First-principles data

## dicobalt hexacarbonyl tert-butylacetylene adsorbed on bare C54-TiSi2(001), coverage 0.64 × 10¹⁴ cm⁻², molecular state
rev-vdW-DF2 results
remark: partly dissociated, with a bond stretched by over 18%; the thin slab distorts; the surface is metastable, as it has a lower form
shortest bond from adsorbate O to surface Ti: 1.93 Å

## amorphous Si44N62H26 (a model of SiN:H at 20 at.% H concentration), reaction Si-H + HF → Si-F + H2 of one molecule with one Si-H bond, at one 1.47 Å bond picked as typical, with the attacked Si bonded to H at 1.47, N at 1.74, N at 1.75 and N at 1.77 Å, and the leaving H to 1 Si, before the molecule comes
r2SCAN+rVV10 results
remark: the glass is a bond-switching model
Bader charge of the attacked Si: 2.98 e
Bader charge of the leaving H: -0.66 e

## isolated neutral S–Pt atom pair, lowest-energy state found, zero impact parameter, as a function of c.m. collision energy
scalar-relativistic CCSD(T) results
remark: not checked against measurements
distance of closest approach (at 300 eV): 0.829 Å
distance of closest approach (at 1000 eV): 0.593 Å

## Zr(NMe2)4 adsorbed on bare β-Ga2O3(010), coverage 0.73 × 10¹⁴ cm⁻², molecular state
r2SCAN+rVV10 results
remark: partly dissociated, with a bond stretched by over 18%; the surface is metastable, as it has a lower form; a bond of the surface opens
deformation energy of the surface: 2.66 eV
deformation energy of the adsorbate: 4.10 eV
interaction energy of the deformed adsorbate and surface: -12.50 eV
nonlocal dispersion term of the adsorption energy: -1.09 eV

## bare NiAl(110), C atom (bonded to N and 3 C) of intact adsorbed tBuNH2, coverage 1.08 per nm²
PBEsol ΔSCF on r2SCAN+rVV10 geometries results
remark: its lab check passed, but had no case like this; the hole is probably overscreened in this small cell
core-level C 1s binding energy (from the Fermi level, calibrated to one measured line): 286.76 eV

## MeOH adsorbed on bare rutile TiO2(110), coverage 0.87 per nm², intact
rev-vdW-DF2//r2SCAN+rVV10 results
remark: depends on the slab's thickness
adsorption energy (negative if bound): -1.21 eV

## Mo(110) slab with a p(2×1) array of O adatoms in threefold-coordinated hollows (½ monolayer), Cl atom (bonded to Ta, and to 2 Mo of the surface; one of 2 alike) of intact adsorbed TaCl5, coverage 0.89 × 10¹⁴ cm⁻²
PBEsol ΔSCF on r2SCAN+rVV10 geometries results
remark: not checked against measurements; at best metastable, as a reacted form is lower
core-level Cl 2p3/2 binding-energy shift (relative to Cl bonded to Ta in gaseous TaCl5, 2.32 Å from its heavy neighbour, after adding the adsorbate-free surface's work function): -1.48 eV

## first intermediate in the aqueous cleavage of the B-O bond of B(OH)2-OSi(OH)3 (a cluster model of borosilicate glass) by acid hydrolysis with H3O⁺, 1 further explicit water, etchant at 1 mol/L, associative path; at this point: adduct
B3LYP-D4/C-PCM results
B-O distance (bond to the leaving group): 1.432 Å

## CH overlayer on tetragonal MoSi2(110) (mixed Mo/Si termination), slab area 1.25 × 10⁻¹⁴ cm² per cell
optB88-vdW//rev-vdW-DF2 results
remark: not checked against measurements
mean formation energy per adsorbate (0.8 per nm², against CH4(g) and H2(g)): 0.30 eV
mean formation energy per adsorbate (2.4 per nm², against CH4(g) and H2(g)): 0.45 eV
mean formation energy per adsorbate (5.6 per nm², against CH4(g) and H2(g)): 0.85 eV
mean formation energy per adsorbate (6.4 per nm², against CH4(g) and H2(g)): 1.03 eV
mean formation energy per adsorbate (8.0 per nm², against CH4(g) and H2(g)): 1.36 eV

## polar orthorhombic (Pca21) ZrO2 with Sc on 6.25% of the cation sites and compensating vacancies on 1.56% of the O sites, cell and ions relaxed to zero stress, single Zr30Sc2O63 SQS cell
r2SCAN results
mean static permittivity (at fixed strain): 25.6
static permittivity along the long axis a (at fixed strain): 21.6
static permittivity along b (at fixed strain): 27.1
static permittivity along the polar axis c (at fixed strain): 28.2

## SiO2(101) surface (α-cristobalite) bearing 4.9 OH/nm² as single silanols, reaction O-SiHCl2* + H2O → O-SiHCl(OH)* + HCl (co-reactant's ligand exchange; following O-H* + SiHCl3 → O-SiHCl2* + HCl; the grafted Si is bonded to one O of the surface), slab model with a 1.63 nm² lateral cell
r2SCAN+rVV10 results
remark: the saddle covers only part of the step
Si-O distance at the transition state (a bond that the reaction forms): 2.43 Å
H-O distance at the transition state (a bond that the reaction forms): 1.90 Å
H-Cl distance at the transition state (a bond that the reaction forms): 2.94 Å
O-H distance at the transition state (a bond that the reaction breaks, shorter of two): 0.96 Å
O-H distance at the transition state (a bond that the reaction breaks, longer of two): 0.97 Å
Si-Cl distance at the transition state (a bond that the reaction breaks): 2.09 Å

## clean amorphous InGaZnO4 surface, reaction MoO2Cl2 → MoO2Cl* + Cl* (dissociative adsorption), simulation box cross-sectional area: 1.16 nm2
rev-vdW-DF2//r2SCAN+rVV10 results
remark: r2SCAN+rVV10 missed its lab check on barriers; one patch of a glass that a learned potential made
activation barrier (from the adsorbed state): 0.71 eV
transition-state energy (relative to the separated reactants): -1.81 eV
reverse barrier: 0.20 eV

## reaction Ru(dmbd)(CO)2* → Ru(CO)2* + dmbd* on Ru(0001), dmbd: 2,3-dimethylbutadiene
harmonic transition-state theory on r2SCAN+rVV10//rev-vdW-DF2 results
remark: the same calculation in rev-vdW-DF2 missed its lab check on barriers; an earlier saddle may be higher; only an estimate, as no saddle converged
log10 of the forward rate constant in s⁻¹ (200 °C): 0.8
log10 of the forward rate constant in s⁻¹ (300 °C): 3.2
log10 of the forward rate constant in s⁻¹ (400 °C): 4.9
log10 of the backward rate constant in s⁻¹ (300 °C, per site at unit coverages): -0.7

## hydrogen transfer step MeC(NiPr)2* + H2O2* → MeC(NiPr)(NHiPr)* + OOH* on Cu(111), HiPr-amd: N,N'-diisopropylacetamidine, iPr-amd: N,N'-diisopropylacetamidinate
rev-vdW-DF2 results
remark: not checked against measurements
reaction energy (each species adsorbed separately): -0.29 eV

## the gas-phase reaction Co(EtCp)2 + H2O → Co(EtCp)(OH) + EtCpH
transition-state theory on ωB97M-V//PBE0-D3(BJ) results
remark: not checked against measurements; a ground state's spin is unsure; the products need a change of spin; the barrier from the reactants' complex may be much higher
log10 of the rate per molecule in s⁻¹ under 100 Pa of the co-reactant (200 °C): -10.2
log10 of the rate per molecule in s⁻¹ under 100 Pa of the co-reactant (300 °C): -8.0
log10 of the rate per molecule in s⁻¹ under 100 Pa of the co-reactant (400 °C): -6.5

## antipolar orthorhombic (Pbca) ZrO2, clamped to the polar phase's (001) plane at -1% biaxial strain, in its own lowest orientation
r2SCAN+rVV10 results
mean Bader charge of Zr: 2.69 e
mean Bader charge of O: -1.34 e

## Ta(NH3)F3* → Ta(NH3)F2* + F* on the N-terminated ε-TaN(10-11) surface
RPBE//rev-vdW-DF2 results
remark: this method puts whole depositions too far uphill
reaction energy (each species adsorbed separately): -0.81 eV

## isolated neutral Fe–Te atom pair, most stable electronic state found, E = 0 for the dissociated atoms
scalar-relativistic CCSD(T) results
remark: not checked against measurements
interaction energy (0.7 Å apart): 647.9 eV
interaction energy (0.8 Å apart): 400.6 eV
interaction energy (0.9 Å apart): 255.2 eV
interaction energy (1 Å apart): 163.9 eV
interaction energy (1.3 Å apart): 43.38 eV
interaction energy (1.4 Å apart): 28.05 eV

## amorphous In-Ga-Zn oxide (In:Ga:Zn = 3:1:2), O atom (bonded to 3 In and 1 Zn at 1.91 to 2.27 Å), defect-free, quenched sample 2
HSE06 on r2SCAN geometries results
remark: such values missed their lab check; a learned potential made the glass
quadrupole coupling C_Q of ¹⁷O: 2.51 MHz

## [Fe(C2H5NO2)(OH)(H2O)4]²⁺ = [Fe(C2H4NO2)(OH)(H2O)3]⁺ + H2O + H⁺ (aqueous), ligand, in any protonation state: glycinate
r2SCAN-D4/SMD//B3LYP-D4 with 12 explicit outer waters results
remark: the same calculation in ωB97M-V/SMD missed its lab check; the method's mean absolute error on like measurements is 2.6 log units
pKa at 25 °C: 0.8

## Si(OEt)4 adsorbed on fluorinated monoclinic HfO2(001), with 7.6 bridging F per nm², coverage 0.95 per nm², reacted: split into SiC6H15O3 (on Hf and O) and C2H5O (on Hf), 1 Si-O bond opened
r2SCAN+rVV10 results
remark: not checked against measurements; one of several forms of this termination; the surface is metastable, as it has a lower form; other products may be lower
reactive adsorption energy from the gas (negative if exothermic): -2.56 eV

## beta-Si3N4 (0001) surface, 6.0 NH2/nm² + 6.0 NH/nm², reaction N-H* + ZrCl4 → N-ZrCl3* + HCl (first ligand exchange), slab model with a 1.50 nm² lateral cell
r2SCAN+rVV10 results
remark: other bonds change too
zero-point correction to the activation barrier (from the adsorbed state): -0.13 eV
zero-point correction to the adsorption energy before reaction: 0.05 eV

## α-alumina, magnesium interstitial (Mg_i), q = +2, w/o free-carrier scattering, directional avg.
HSE06 (partly with r2SCAN force constants) + T-matrix and Boltzmann transport results
remark: the same calculation in r2SCAN missed its lab check on dopants that give free carriers; the defect's scattering is probably a little low
lattice thermal conductivity at 300 K (1e17 defects/cm³): 37.3 W/(m K)
lattice thermal conductivity at 300 K (1e18 defects/cm³): 37.2 W/(m K)
lattice thermal conductivity at 300 K (1e19 defects/cm³): 36.4 W/(m K)
lattice thermal conductivity at 300 K (1e20 defects/cm³): 30.7 W/(m K)
lattice thermal conductivity at 300 K (1e21 defects/cm³): 18.1 W/(m K)

## CH3CH* → CH3C* + H* on the Mo/N-terminated β-Mo2N(001) surface
harmonic transition-state theory on RPBE//rev-vdW-DF2 results
log10 of the forward rate constant in s⁻¹ (200 °C): 13.0
log10 of the forward rate constant in s⁻¹ (300 °C): 13.1
log10 of the forward rate constant in s⁻¹ (400 °C): 13.1
log10 of the backward rate constant in s⁻¹ (300 °C, per site at unit coverages): 7.5